DFT results

Crystal; Space group; Case; Theory; Remark; Result
Mg-Rh-Pt compound MgRh₂Pt; P4/mmm, No. 123; point defect Ca_Mg, 1/8 substitution; r²SCAN; -; "lattice constant a 3.891 Å; c-axis lattice parameter 3.891 Å; ⟨dNN⟩ (dopant site, 12-fold coordination) 2.813 Å; change in average atomic volume 1.462 %"
Ba-Mg-Pt-Au compound BaMg₂PtAu; I4mm, No. 107; -; r²SCAN; -; "lattice constant a 4.410 Å; c-axis lattice parameter 12.29 Å"
tantalum niobium molybdenum sulfide Ta₃NbMoS₁₀; Cm, No. 8; -; r2SCAN+D3(BJ); -; "lattice constant a 5.706 Å; cell length b 3.294 Å; c-axis lattice parameter 30.46 Å"
ordered Ga₀.₅Al₀.₅P₀.₅Sb₀.₅; Pm, No. 6; -; r²SCAN; -; "lattice constant a 7.117 Å; cell length b 4.107 Å; c-axis lattice parameter 10.06 Å"
potassium manganese telluride K₆MnTe₄; P6₃mc, No. 186; point defect Ga_Mn, 1/4 substitution; r²SCAN; -; "lattice constant a 11.01 Å; c-axis lattice parameter 8.381 Å; ⟨dNN⟩ (dopant site, 4-fold coordination) 2.818 Å; change in average atomic volume 0.272 %"
B2 cobalt aluminide; -; point defect Mn_Al, x_Mn = 12.5%; PBEsol; -; "lattice constant a 2.823 Å; ⟨dNN⟩ (dopant site, 8-fold coordination) 2.439 Å; change in average atomic volume -0.019 %"
Sr2Pd4GeAs3; P-4m2; -; r²SCAN; -; "lattice constant a 4.410 Å; c-axis lattice parameter 10.22 Å"
Ti-Nb-Fe compound TiNbFe₄; F-43m, No. 216; -; r²SCAN; doubtful; lattice constant a 6.853 Å
hafnium indium nitride Hf₄InN; P2/m, No. 10; point defect Sn_Hf (site 3 of 5), x_Sn = 12.5%; r²SCAN; -; "lattice constant a 5.490 Å; cell length b 3.255 Å; c-axis lattice parameter 12.81 Å; ⟨dNN⟩ (dopant site, 12-fold coordination) 3.197 Å; change in average atomic volume 1.268 %"
Cr-Co compound Cr₃Co; Pm-3n, No. 223; -; r²SCAN; -; "lattice constant a 4.459 Å; mass per unit volume 8.049 g cm⁻³; average nearest-neighbor distance ⟨dNN⟩ 2.295 Å; average distance between Co and its 12 nearest neighbours 2.493 Å"
Al₆PAs₃Sb₂; Pm, No. 6; point defect Sn_Al (site 2 of 6), x_Sn = 4.17%; r²SCAN; -; "lattice constant a 7.128 Å; cell length b 4.128 Å; c-axis lattice parameter 10.08 Å; ⟨dNN⟩ (dopant site, 4-fold coordination) 2.646 Å; change in average atomic volume 0.857 %"
ordered Sc₀.₅Ga₀.₂₅Al₀.₂₅N; P2/m, No. 10; point defect Cd_Al, 1/4 substitution; r²SCAN; -; "lattice constant a 5.283 Å; cell length b 3.112 Å; c-axis lattice parameter 5.389 Å; ⟨dNN⟩ (dopant site, 6-fold coordination) 2.277 Å; change in average atomic volume 3.047 %"